Computed values

Calculations on a (0 2 1)-oriented Sr2Cu5Al5 surface (space group Cmmm) with r2SCAN yield a surface energy σ of 1.1 J/m².
Calculations on Pr2MnZrO6 (space group P2_1/c) with r2SCAN+U yield a heat of formation of -3.4 eV atom⁻¹.
Calculations on Hg3(AsO4)2 (space group Cmce) with HSE06 yield a calculated bandgap of 2.6 eV.
With r2SCAN, we obtain for a (10-11)-oriented CaAl2As2O7 surface (space group R32) a surface energy σ of 0.8 J/m².